Simulation summary

r2SCAN+rVV10 run on Ag2BeSnSe4 in I-4 finished: density ρ = 5.68 g/cc, decomposition energy (negative if stable) = 15 meV atom⁻¹, atomization energy per atom = 3.50 eV/atom